Simulation summary

We ran B3PW91 on orthorhombic Na₄AgI₅ (#71) and found that its calculated lowest direct bandgap is 3.934 eV. When hexagonal Ti₆CN₅ (#187) is calculated with r2SCAN, the calculated density is 5.149 g/cc, the nearest-neighbor distance averaged over all atoms is 2.149 Å, the a-axis lattice constant is 2.910 Å, the lattice parameter c is 16.23 Å and the average Ti-site bond length (6 nearest neighbors) is 2.157 Å. We ran HSE06 on AlNbO4 (Cmmm) and found that its calculated electronic band gap is 3.1 eV. When cubic Ba₂ZrSnO₆ (#225) is calculated with r2SCAN, the a-axis lattice constant is 8.337 Å, the calculated density is 6.655 g/cc, the nearest-neighbor distance averaged over all atoms is 2.251 Å, the minimum first-shell distance around O is 2.074 Å and the longest O–X distance (X = first-shell neighbor) is 2.095 Å. When RaBaSe2 (R-3m) (on the lattice of RaSrSe2) is calculated with DD-r²SCANH, the calculated electronic band gap is 3.5 eV. We ran r2SCAN on tetragonal CoNi₂Ga₃ (#123) (at a pressure of 2 GPa) (remark: without LO-TO splitting) and found that its top zone-centre optical mode is 244 cm^-1. When LiAlI4 (I-4) is calculated with TM, the calculated lowest direct bandgap is 3.875 eV. When trigonal Lu₂S₂Te (#164) is calculated with optB88-vdW, the cell volume per atom is 25 Å^3/atom. When rhombohedral Na₂AgScCl₆ (#148) is calculated with PBEsol, the cell volume per atom is 24 Å^3/atom. When orthorhombic NaS (sodium disulfide) (#71) is calculated with M06-SX, the calculated lowest direct bandgap is 2.969 eV. When CdHgZn2S4 (P-42m) is calculated with HSE06, the calculated electronic band gap is 2.0 eV. When triclinic CaPbCl₂I₂ (#2) is calculated with HSE06, the calculated electronic band gap is 3.9 eV. We ran HSE06 on BaCo2O6 (P-31m) (remark: doubtful) and found that its calculated electronic band gap is 0.4 eV. We ran LDA on cubic Ba₃SiO₅ (tribarium silicate) (#215) and found that its orientationally averaged electronic relative permittivity ε_r,∞ is 3.566, its orientationally averaged refractive index in the long-wavelength limit is 1.889 and its birefringence n_∥ − n_⊥ relative to the optic axis is 0.000. We ran r2SCAN on GeTiO4 (Cmmm) (on the lattice of GeSiO4) (remark: without LO-TO splitting) and found that its top zone-centre optical mode is 1028 cm^-1. When rhombohedral ordered CoAsSe₀.₂₅S₀.₇₅ (#146) is calculated with LDA (remark: doubtful: it includes the strain energy of another functional's geometry), the formation energy from the elements is -0.6 eV per atom. We ran PBEsol on monoclinic TaSeS (#10) (constrained to the PtSeS lattice) and found that its density of states within about 0.4 eV of the Fermi energy is 0.622 states/eV per atom. We ran PBEsol on rhombohedral CaAu₂Al (#166) and found that its θ_D from elastic constants is 213.4 K. When YAgS2 (P212121) is calculated with PBEsol, the S-wave velocity of the polycrystalline material is 2.381 km s⁻¹ and the θ_D from elastic constants is 286.8 K. When Cu3Ag3Al2 (P-62m) is calculated with BEEF-vdW (remark: doubtful: it includes the strain energy of another functional's geometry), the formation energy from the elements is 0.0 eV per atom. When rhombohedral ordered MgS₀.₂₅Se₀.₅Te₀.₂₅ (#160) is calculated with optB88-vdW, the calculated electronic band gap is 1.5 eV. We ran PBEsol on Sr2CoAuP2 (P-6m2) and found that its cell volume per atom is 21 Å^3/atom. We ran r²SCAN-L on rhombohedral ordered Cd₀.₇₅Hg₀.₂₅SbAs (#160) (+3% biaxial strain parallel to (0001)) and found that its cell volume per atom is 28 Å^3/atom. We ran PBEsol on monoclinic TaMo₃ (#10) and found that its density of states within about 0.2 eV of the Fermi energy is 0.452 states/eV per atom, its average Fermi velocity is 7.340 10⁵ m/s, its directionally averaged bare plasma frequency is 7.230 eV and its product of resistivity and electron mean free path, averaged over directions is 8.355 10⁻¹⁶ Ω m².